{"compound": "CaPbSn2S4", "space_group": "#74", "method": "MACE-MPA-0 (machine-learned potential)", "Debye temperature derived from elastic moduli [K]": 254.5}